DFT results

Ga₂PdLi (No. 225), neutral Pd on the Ga site, 32-atom cell
functional: DFT (r2SCAN)
near-Fermi-level density of states (DOS, window half-width ≈ 0.4 eV): 0.264 states/eV per atom

Mn₂SrP₂ (No. 164), (11-20) facet, 7.5 Å film
functional: DFT (PBEsol)
total magnetic moment per atom: 0.85 μB/atom